{"compound": "gaseous Al(OSiH3)", "system": "name: (siloxo)aluminium", "method": "binary-encounter-Bethe (BEB) theory on Hartree-Fock orbitals with an ωB97M-V threshold", "remark": "not checked against measurements", "total ionization cross section at an incident electron energy of 70 eV [Å²]": 8.46, "total ionization cross section at an incident electron energy of 100 eV [Å²]": 7.98, "total ionization cross section at an incident electron energy of 200 eV [Å²]": 6.08, "total ionization cross section at an incident electron energy of 500 eV [Å²]": 3.47, "total ionization cross section at an incident electron energy of 1000 eV [Å²]": 2.08}